Simulation summary

When Ta segregated at the Σ9 (114)[1-10] symmetric tilt grain boundary in fcc Ir (areal solute density 1/1.25 nm⁻²) is calculated with r2SCAN meta-GGA (remark: not checked against measurements; the parted cell's thin grains changed as it relaxed), the free-surface segregation energy from a substitutional site in bulk Ir (negative if bound) (solute left where the cleavage finds it) is 0.11 eV.